First-principles data

| Crystal | Space group | System | Method | Remark | Computed band gap [eV] | observed |
|---|---|---|---|---|---|---|
| Y₂PbSnO₆ | #148 | lattice fixed to that of La₂PbSnO₆ | M06-SX | - | 4.27 | - |
| lead metaniobate (PbNb₂O₆) | #12 | ε_biax = -1.5% in the (001) plane | r²SCAN | - | 2.96 | - |
| NaIrTe2 | P-3m1 | - | r2SCANh | - | 1.28 | - |
| Al₄TeSeS₂ | #160 | external pressure of 1 GPa | evGW0@PBEsol | - | 1.23 | - |
| Ta₂SiC | #194 | lattice fixed to that of Ta₂GaC | HSE | - | 0.00 | - |
| HfPt₃S₈ | #164 | - | HSE06+D3(BJ) | - | 0.44 | - |
| ScZnAlO4 | R3m | - | HSE | - | 5.10 | - |
| Pb₃ZnS₄ | #38 | - | r2SCAN0+SOC | doubtful: the k-points may have missed a band edge, or a crossing of bands | 1.80 | - |
| NaCdCl₃ | #221 | - | DFT-LDA | - | 1.67 | - |
| Ca6MgCd3Al2 | I4mm | - | SOGGA | - | 0.00 | - |
| ZrWMo₂ | #225 | - | MS0 | - | 0.00 | - |
| Mg₂CdZnSe₄ | #8 | ε_biax = -0.8% in the (001) plane | DFT-LDA | - | 1.35 | - |
| PdSnF₆ | #166 | lattice fixed to that of PdPbF₆ | GGA-PBEsol | doubtful | 0.96 | - |
| Sr₂BiI | #166 | - | SCAN0 | - | 2.38 | - |
| silicon (Si) | #11 | external pressure of 2 GPa | r²SCAN | - | 0.42 | Si (Fd-3m) at ambient pressure: band gap = 1.17 eV (indirect) |
| Mo₃Ta₂NbC₆ | #164 | - | HSE12+SOC | - | 0.00 | - |
| Na₂InSbI₃Br₃ | #1 | - | HSE | - | 2.01 | - |
| Sn3Ge2 | Imm2 | - | HSE | - | 0.00 | - |
| Na₂ZnSnCl₆ | #146 | - | r2SCAN+SOC | - | 3.16 | - |
| Sn₅Se₄Te | #71 | - | GGA-PBEsol | - | 0.00 | SnSe0.8Te0.2 (alloy, Pnma): optical gap = 0.6 eV (298 K, Te content approximately 20%, near solubility limit) |
| antifluorite rubidium monoxide | #225 | - | HSE | - | 2.64 | - |
| Co₄SiGe | #123 | - | r2SCAN-L | - | 0.00 | - |
| TiNbGe | I4/mmm | on the lattice of TiVGe | WC | - | 0.00 | - |
| Cd₂HgZnTe₂SeS | #25 | - | HSE | - | 0.95 | - |